First-principles data

Formula	Symmetry	Functional	Result
CsAsCl₄	P2₁, monoclinic	r2SCAN+rVV10 shifted to the HSE06 gap	refractive index at long wavelengths 1.85; electronic permittivity 3.43; refractive index at 589 nm 1.91; birefringence at long wavelengths 0.204; birefringence at 589 nm 0.242; Abbe number 20
CrCo₂ZnC	P4/mmm, tetragonal	r2SCAN	states at the Fermi level per eV per atom of its element (Cr 3d) 0.79; states at the Fermi level per eV per atom of its element (Co 3d) 1.07; states at the Fermi level per eV per atom of its element (Zn 3d) 0.024; states at the Fermi level per eV per atom of its element (C 2p) 0.21
Ta₂NbSe₄S₂	P3m1, trigonal	r2SCAN+rVV10	volume 22.1 Å³/atom
CuPuBr₆	C2/m, monoclinic	r2SCAN+rVV10	nearest neighbours (Cu–Br) 2.46 Å; nearest neighbours (Pu–Br) 2.69 Å
LaCoNiGe₂	I4̄m2, tetragonal	HSE06	calculated band gap 0.00 eV
Mg3RhAg2In3	P-62m	r2SCAN	width of hyperbolic range 0.00 eV; mean interband ε2 from 800 to 2500 nm 42
Ta₂Ir₃B₅	Imm2, orthorhombic	r2SCAN	interband ε2 (3 eV) 18; interband ε2 (5 eV) 11
C₅H₄BrNO₃	Pna2₁, orthorhombic	HSE06	calculated least direct gap 3.30 eV; calculated band gap with spin-orbit coupling 3.29 eV
VHCl4	C2/c	r2SCAN+U+rVV10	electron mass (at 20° from [10−1]) 5.1 m_e; electron mass (at 14° from [101]) 37 m_e
K₄ThPu₃S₈	R3̄m, rhombohedral	r2SCAN+rVV10	plasma frequency 0.36 eV; rms Fermi velocity 0.43 ×10⁵ m/s; resistivity times mean free path 199 ×10⁻¹⁶ Ω m²; lowest plasma frequency 0.21 eV; highest plasma frequency 0.42 eV; resistivity times mean free path along best axis 148 ×10⁻¹⁶ Ω m²
Ba4B11O20F	Cmc21	r2SCAN	distance to the next valence band 0.00 eV
MoPt₈	I4/mmm, tetragonal	r2SCAN	calculated band gap with spin-orbit coupling 0.00 eV